Calculated properties

compound; symmetry; system; functional; remark; result
Ga₅N₂PSb₂; R3m, No. 160; -; BEEF-vdW; -; mean density of states in a window of roughly ±0.2 eV centred on E_F 0.172 states/eV per atom
Mg₂Fe₂Ge₂N; C2/m, No. 12; +0.5% biaxial strain in the (010) plane; DFT (r2SCAN); -; "mean density of states in a window of roughly ±0.2 eV centred on E_F 0.496 states/eV per atom; strain energy 0.268 meV/atom; mean biaxial stress (tension positive) 0.603 GPa"
ordered Hf₀.₂₅Ti₀.₇₅Si₀.₅Ge₀.₅; Pm, No. 6; -; WC; -; mean density of states in a window of roughly ±0.2 eV centred on E_F 0.313 states/eV per atom
SbSO; I4/mmm, No. 139; -; rSCAN; -; mean density of states in a window of roughly ±0.2 eV centred on E_F 0.065 states/eV per atom
vanadium ditelluride; P6₃mc, No. 186; -; MS-B86bl; -; "mean density of states in a window of roughly ±0.2 eV centred on E_F 0.626 states/eV per atom; near-E_F spin polarization 71.08 %; largest atomic spin magnetic moment 1.541 μ_B"
Co₃CuAl₃; R3m, No. 160; +1.5% uniaxial strain along [0001]; DFT-PBEsol; doubtful; "mean density of states in a window of roughly ±0.2 eV centred on E_F 0.712 states/eV per atom; near-E_F spin polarization -34.28 %; largest atomic spin magnetic moment 1.710 μ_B; strain energy 2.216 meV/atom; longitudinal stress in uniaxial tension (+) or compression (−) 3.729 GPa"
LaYRe2CSi2; Cm; -; DFT-PBEsol; -; mean density of states in a window of roughly ±0.2 eV centred on E_F 0.545 states/eV per atom
TaRuCo₂; P4/mmm, No. 123; -; DFT-PBEsol; -; "mean density of states in a window of roughly ±0.2 eV centred on E_F 1.018 states/eV per atom; mean magnitude of the group velocity on the Fermi surface 3.245 10⁵ m/s"
Hf4AlC2Se; P-6m2; -; DFT-PBEsol; -; mean density of states in a window of roughly ±0.2 eV centred on E_F 0.196 states/eV per atom
ScPb; Pnma, No. 62; -; hybrid DFT (HSE06); -; "mean density of states in a window of roughly ±0.2 eV centred on E_F 0.502 states/eV per atom; Voigt–Reuss–Hill shear modulus 26.11 GPa; Hill Young's modulus E_H 69.34 GPa; ν_VRH 0.328; longitudinal wave speed c_L in a polycrystal 3.497 km/s; transverse elastic wave velocity in the polycrystal 1.771 km/s"
CrMo2C2; R-3m; on the lattice of VMo2C2; DFT-PBEsol; -; "mean density of states in a window of roughly ±0.2 eV centred on E_F 0.844 states/eV per atom; near-E_F spin polarization 37.52 %; largest atomic spin magnetic moment 1.150 μ_B"
CaMg₃La₂Pt₄; C222, No. 21; -; SCAN; -; mean density of states in a window of roughly ±0.2 eV centred on E_F 0.497 states/eV per atom
Ni2P; P42/mnm; -; OFR2; -; mean density of states in a window of roughly ±0.2 eV centred on E_F 0.779 states/eV per atom
BaPdSn₂; Cmcm, No. 63; -; OFR2; -; mean density of states in a window of roughly ±0.2 eV centred on E_F 0.522 states/eV per atom
Sr₂Au₆Sn; Fm3̄m, No. 225; -; WC; -; mean density of states in a window of roughly ±0.2 eV centred on E_F 0.358 states/eV per atom
Au₈Ag; I4/mmm, No. 139; -; DFT (r2SCAN); -; mean density of states in a window of roughly ±0.2 eV centred on E_F 0.265 states/eV per atom